With r2SCAN+D3(BJ), we obtain for Mg2Zn3O5 in Imm2 (-0.5% biaxial strain in the (001) plane) a calculated minimum direct band gap of 1.944 eV. When Zn0.6Mg0.4O (alloy, wurtzite, P63mc) is measured, the optical gap is 4.35 eV (film, 298 K, approximate, excitonic absorption edge, barrier layers, optical transmittance). With HSE06, we obtain for chalcopyrite CuInSe$_{2}$ in I$\bar{4}$2d, no. 122 (at 2 GPa) a calculated minimum direct band gap of 0.696 eV. As measured, CuInSe2 (chalcopyrite, I-42d) at ambient pressure has a band gap of 0.99 eV. With PBEsol+D3(BJ), we obtain for ordered Hg$_{0.5}$Zn$_{0.5}$S in Cm, no. 8 (+1.5% biaxial strain in the (010) plane) a calculated minimum direct band gap of 0.564 eV. Calculations on ordered Hf$_{0.5}$Zr$_{0.5}$O$_{2}$ in I$\bar{4}$m2, no. 119 (+1.5% shear strain between [110] and [001]) with HSE06+D3(BJ)-ATM yield a calculated minimum direct band gap of 5.943 eV.